DFT results

Task: estimate the DFT-PBEsol result for the (110) surface of FeCo2Ni (P4mm, No. 99) (5.2 Å film).
Answer: DOS within ~0.2 eV of E_F 1.129 states/eV per atom, spin polarization near E_F -72.60 % and largest on-site spin moment 2.919 μB

Task: estimate the HISS result for the (11-20) surface of HfAuZn4 (P6/mmm, No. 191) (4.3 Å film) (remark: doubtful: it includes the strain energy of another functional's geometry).
Answer: surface energy per unit area 1.2 J/m2

Q: What does DFT-HSE06 give for the (100) surface of Cu5In (Cmmm, No. 65) (7.6 Å film)?
A: The computed band-gap energy is 0.0 eV.

Q: What does LAK give for the point defect Hg_Al in fluorite-type platinum dialuminide (Fm-3m, No. 225) (1 in 16)?
A: The DOS within ~0.4 eV of E_F is 0.361 states/eV per atom.